Calculated properties

HSEsol predicts that a sheet of CoCl2 (+1% uniaxial strain in its plane, at right angles to a shortest lattice vector) has a largest spin moment on one atom of 2.671 μB.
SevenNet-0 (machine-learned potential) predicts that SrAg4AsBi in R3m, No. 160 (remark: without LO-TO splitting) has a top optical phonon of 136 cm-1.
DFT (PBEsol) predicts that Pb2Zn2SeTe3 in Pmmm has a density of states within about 0.2 eV of the Fermi level of 0.296 states/eV per atom.
PET-OMat-S (machine-learned potential) predicts that ordered W0.5Mo0.5N in P63/mmc, No. 194 has a shear modulus (Hill average) of 200.6 GPa, a Young's modulus (Hill average) of 511.2 GPa, an elastic constant C11 of 617.5 GPa, an elastic constant C12 of 267.4 GPa, an elastic constant C13 of 223.9 GPa and an elastic constant C33 of 739.1 GPa.
PET-OMAD-S (machine-learned potential) gives Pd3Li in Pm-3m a bulk modulus of 145 GPa.
DFT (PBEsol) predicts that ordered Zr0.5Ti0.5H in Pmmm, No. 47 (uniaxial strain ∥ [010]: +1%) has a lattice constant a of 3.020 Å, a lattice constant b of 3.130 Å, a lattice constant c of 4.741 Å, a density of 5.228 g/cm³, a mean distance to the nearest neighbour of 1.906 Å and a shortest distance from Zr to its first shell of neighbours of 2.015 Å.
DFT (PBEsol) predicts that Ag3Zn3CdSn in Pmm2, No. 25 has a theoretical band gap of 0.00 eV.
TPSS gives bismuth nickel oxide in P4mm, No. 99 (remark: doubtful: it includes the strain energy of another functional's geometry) an energy of formation of -0.97 eV/atom.